At the DFT-HSE06 level, the (010) surface of RaMg2S3 (space group Immm) (10.4 Å film) shows a surface energy of 0.43 J/m2. At the SG4 level, the (100) facet of TiTa2Nb2 (space group No. 12) (20.0 Å slab) (remark: doubtful: it includes the strain energy of another functional's geometry) shows a surface energy of 2.95 J/m2. At the PET-OMat-S (machine-learned potential) level, the (110) facet of CoNiCu3 (space group No. 107) (3.5 Å slab) shows a surface energy of 1.94 J/m2. According to r2SCAN+D4+SOC, the (11-20) facet of BaSrBiAt (space group No. 160) (5.0 Å slab) (remark: doubtful: it includes the strain energy of another functional's geometry) has a surface energy of 0.47 J/m2. At the MACE-MPA-0 (machine-learned potential) level, the (100) surface of Tl2MnSnTe4 (space group I-42m) (12.6 Å film) (remark: not the ground state) shows a surface energy of 0.09 J/m2. According to PET-MAD-S 1.6 (machine-learned potential), the (001) facet of ScNbGe (space group No. 139) (7.4 Å slab) has a surface energy of 1.08 J/m2. At the DFT-HSE06 level, the (11-20) facet of AlNbC2 (space group No. 166) (6.2 Å slab) (remark: doubtful: it includes the strain energy of another functional's geometry) shows a surface energy of 2.75 J/m2. At the DFT-PBEsol level, the (010) facet of Pd2Au3Sn2 (space group No. 12) (3.5 Å slab) shows a surface energy of 1.04 J/m2. According to DFT-HSE06, the (10-10) facet of AcOH (space group No. 166) (3.6 Å slab) (remark: doubtful: it includes the strain energy of another functional's geometry) has a surface energy of 0.87 J/m2. According to DFT-r2SCAN, the (100) facet of V4NiGa (space group No. 65) (7.8 Å slab) has a surface energy of 2.45 J/m2. According to DFT-PBEsol, the (110) facet of Ti2NbSn (space group No. 40) (10.7 Å slab) has a surface energy of 1.89 J/m2. At the PET-OMAD-S (machine-learned potential) level, the (100) facet of Ga2STe2 (space group No. 44) (10.3 Å slab) shows a surface energy of 0.36 J/m2. According to mBEEF, the (100) facet of Sc2ZrAl5 (space group No. 139) (4.1 Å slab) (remark: doubtful: it includes the strain energy of another functional's geometry) has a surface energy of 1.39 J/m2. According to HISS+SOC, the (001) surface of ScIrO4 (space group P21/c) (10.6 Å film) (remark: doubtful: it includes the strain energy of another functional's geometry) has a surface energy of 1.38 J/m2. At the DFT-r2SCAN level, the (100) facet of Rh4Ni3Ge (space group No. 139) (7.6 Å slab) (remark: doubtful) shows a surface energy of 2.07 J/m2. At the DFT-PBEsol level, the (11-20) facet of PdAuSnSb (space group No. 156) (8.4 Å slab) shows a surface energy of 0.85 J/m2. According to DFT-r2SCAN, the (010) facet of magnesium orthosilicate (space group No. 70) (11.6 Å slab) has a surface energy of 0.98 J/m2. According to DFT-HSE06, the (100) facet of La2Rh2Pd (space group No. 71) (6.9 Å slab) (remark: doubtful: it includes the strain energy of another functional's geometry) has a surface energy of 1.16 J/m2. According to DFT (LDA), the (100) facet of Sn2Ge3C (space group No. 44) (5.8 Å slab) has a surface energy of 0.84 J/m2. According to DFT-HSE06, the (10-10) facet of Sc2Zr3N4 (space group No. 164) (11.1 Å slab) (remark: doubtful: it includes the strain energy of another functional's geometry) has a surface energy of 2.57 J/m2. At the DFT-PBEsol level, the (101) facet of Ti4MnIr (space group No. 123) (11.5 Å slab) shows a surface energy of 2.49 J/m2. According to HSEsol, the (11-20) facet of TiNb2Ru3 (space group No. 164) (8.8 Å slab) (remark: doubtful: it includes the strain energy of another functional's geometry) has a surface energy of 2.33 J/m2. At the DFT-PBEsol level, the (100) surface of Ga2BiSbO8 (space group Cmmm) (9.7 Å film) shows a surface energy of 1.62 J/m2. According to PET-OMat-S (machine-learned potential), the (010) surface of Ti2Se3 (space group P21/m) (8.8 Å film) has a surface energy of 0.61 J/m2.